First-principles data

Q: What does r²SCAN+SOC give for LaIn2N3 (No. 164) (P3m1-ordered, unlike-pair fraction 17%)?
A: The E_rel (reference: P-3m1 ordering, 33% unlike pairs) is 31.18 meV per atom.

Task: estimate the revPBE result for Pb2GeSe3 (No. 164) (P-3m1-ordered, unlike-pair fraction 17%) (remark: doubtful: it includes the strain energy of another functional's geometry).
Answer: E_rel (reference: P-3m1 ordering, 33% unlike pairs) 2.779 meV per atom

Q: What does r2SCAN give for Sc2AlN3 (No. 164) (P3m1-ordered, unlike-pair fraction 33%)?
A: The E_rel (reference: P-3m1 ordering, 33% unlike pairs) is 0.218 meV per atom.

Q: What does PET-MAD-S 1.6 (machine-learned potential) give for Ga3Te2S (No. 156) (P3m1-ordered, unlike-pair fraction 33%) (remark: doubtful: a label or description may not fit the structure that was computed)?
A: The E_rel (reference: P-3m1 ordering, 33% unlike pairs) is -0.009 meV per atom.